Calculated properties

Cu$_2$CaSi [P6$_3$/mmc, #194] was studied in PET-OMAD-S (machine-learned potential), where its mean atomic volume equals 17 Å3/atom.
Within SevenNet-0 (machine-learned potential), AgPdCa$_4$ [P4/mcc, #124] is found to have a bulk modulus B$_0$ of 28 GPa.
The (0001) facet of D024 Ni$_3$Ti (d$_{slab}$ = 14.4 Å) was studied in DFT-LDA, where its density of states within about 0.2 eV of the Fermi energy equals 0.605 states/eV per atom.
A (10-10) film of Na3Ba3As2Bi (about 7 Å thick (on the ordered crystal's own axes)) was studied in HLE17, where its E$_{vac}$ − E$_{CBM}$ equals 2.0 eV.
Within HSE06+D3, CuB2C8N8 [C2/m] is found to have a calculated E$_{gap}$ of 4.8 eV.
Within TM, In$_2$Nb$_5$ [C2/m, #12] is found to have a density of states within about 0.2 eV of the Fermi energy of 0.909 states/eV per atom.
Within DFT-LDA, a neutral Ag interstitial in InGaZnO4 [R3m] (28-atom cell) is found to have a calculated largest eigenvalue gap in the neighborhood of the Fermi level of 0.480 eV and a calculated energy separation between the highest filled and lowest empty states of 0.000 eV. In experiments on undoped InGaZnO4 (R-3m), the band gap is 3.5 eV (single crystal).
Within PET-MAD-S 1.6 (machine-learned potential), Zn$_2$CdMg$_3$Te$_6$ [Cm, #8] is found to have an isotropic shear modulus μ (Hill approximation) of 15.24 GPa, a Young's modulus (Voigt–Reuss–Hill average) of 40.44 GPa and a Poisson's ratio (Hill) of 0.327.
Within GGA-PBEsol, Al$_5$IrNiCo$_2$Pt [Cm, #8] is found to have a magnetic moment of 0.1 μ_B/atom.
Within HSE, a neutral boron antisite on the arsenic site (site 2 of 2) in B$_3$N$_2$As [P3m1, #156] (48 atoms/cell) is found to have a density of states within about 0.4 eV of the Fermi energy of 0.036 states/eV per atom.
A neutral copper antisite on the scandium site in CuSc$_2$Y [Cmcm, #63] (32 atoms/cell) was studied in vdW-DF2, where its density of states within about 0.4 eV of the Fermi energy equals 1.221 states/eV per atom.
Within N12, a neutral mercury antisite on the zinc site (site 4 of 5) in Zn$_5$HgS$_6$ [P3m1, #156] (48-atom supercell, referenced to the pure elements) (remark: doubtful: it includes the strain energy of another functional's geometry) is found to have a formation energy E$_f$ of 1.5 eV.
The (10$\bar{1}$0) facet of CaSr$_4$Ba$_7$ [P$\bar{3}$m1, #164] (d$_{slab}$ = 11.7 Å) was studied in r²SCAN, where its calculated E$_{gap}$ equals 0.0 eV.
A neutral carbon interstitial in Th$_7$Te$_{12}$ [P$\bar{6}$, #174] (38 atoms/cell) was studied in r²SCAN, where its max. displacement of host atoms equals 0.368 angstrom.
The (010) facet of ordered CdS$_{0.5}$Te$_{0.5}$ [Pmc2$_1$, #26] (d$_{slab}$ = 15.0 Å) was studied in HSE, where its average nearest-neighbour interatomic distance equals 2.620 angstrom, its film thickness t from the outermost nuclear positions equals 13.16 angstrom and its shortest interatomic distance equals 2.562 angstrom.
Titanium-site hafnium (site 1 of 3) in Ta$_3$Ti$_5$C$_4$ [R3m, #160] (1 in every 20 substituted) was studied in GGA-PBEsol, where its density of states within about 0.4 eV of the Fermi energy equals 0.641 states/eV per atom.
Within M06-2X, ordered Ga$_{0.8}$Al$_{0.2}$P$_{0.6}$As$_{0.4}$ [F222, #22] is found to have a calculated E$_{gap}$ of 4.1 eV.
Within HSE12, CuSr [Pnma, #62] is found to have a density of states within about 0.4 eV of the Fermi energy of 0.460 states/eV per atom.
Within PBEsol+DMFT, zinc-site vanadium in rock-salt zinc monoxide (6.25% V-doped) is found to have a maximum PM-phase persistent d-shell moment of 2.939 μB and a largest unscreened (instantaneous) d-shell local moment of 3.014 μB.
Pb$_6$STe$_5$ [P$\bar{1}$, #2] was studied in r²SCAN, where its cell parameter a equals 4.557 angstrom, its b lattice parameter equals 7.887 angstrom and its c equals 12.04 angstrom.
Within HSE, the (001) surface of NiSb2 [Pa-3] (9.3 Å film) is found to have a vacuum work function of 4.3 eV.
Within GGA-PBEsol, the (100) facet of W$_8$Nb [I4/mmm, #139] (d$_{slab}$ = 19.0 Å) is found to have a density of states within about 0.2 eV of the Fermi energy of 0.601 states/eV per atom.
Within SevenNet-0 (machine-learned potential), InTi$_4$MgN$_2$ [P$\bar{6}$m2, #187] is found to have a mean atomic volume of 15 Å3/atom.
Within r²SCAN, a neutral molybdenum antisite on the vanadium site in VMo$_2$O$_6$ [P4$_2$/mnm, #136] (36-atom supercell, referenced to the pure elements) is found to have a formation energy E$_f$ of 2.3 eV.
LaPd7As2 [I4/mmm] was studied in GGA-PBEsol, where its bulk modulus B$_0$ equals 144 GPa.
Within MGGAC, the (100) surface of SrGeV2O8 [C2/m] (4.2 Å film) is found to have an ionization energy of 6.9 eV.
Chlorine-site bromine (site 2 of 3) in La$_2$H$_2$Cl$_3$I [P3m1, #156] (1 in every 12 substituted) was studied in r2SCAN+D4, where its substitutional energy equals 0.4 eV.
Within MS2, a neutral nickel antisite on the palladium site in NiPdSrSb$_2$ [P4/nmm, #129] (30 atoms/cell) is found to have a density of states within about 0.4 eV of the Fermi energy of 0.538 states/eV per atom.
RbBrCl2 [R-3m] was studied in DD-r2SCANH, where its calculated largest eigenvalue gap in the neighborhood of the Fermi level equals 5.086 eV and its calculated energy separation between the highest filled and lowest empty states equals 5.086 eV.
The (010) facet of SnSi$_8$C [Cm, #8] (d$_{slab}$ = 3.7 Å) was studied in r²SCAN, where its ionization energy equals 5.3 eV.
Within SOGGA, AlPt$_6$Ba$_2$P [R$\bar{3}$m, #166] is found to have a density of states within about 0.2 eV of the Fermi energy of 0.442 states/eV per atom.
Within GGA-PBEsol, the (010) facet of Bi$_2$MnMgS$_4$Cl$_2$ [C2/m, #12] (d$_{slab}$ = 3.8 Å) (remark: not the ground state) is found to have an ionization energy of 5.3 eV.